First-principles data

r²SCAN run on Sr5AsP7 (Cm) finished: me* = 0.44 m₀